DFT results

W (Im-3m), hafnium replacing tungsten at the 71-degree mixed (1/2)⟨111⟩ dislocation, 1/2⟨111⟩(110) slip system, dislocation line along ⟨111⟩, one defect every 8.2 Å along the dislocation by PBEsol => distance from Hf to its nearest atom (at the core) 2.76 Å, Löwdin charge of Hf (at the core) -0.04 e, distance of its best site from the core's centre 2.4 Å, excess Voronoi volume of its best site in the clean core 13.0 %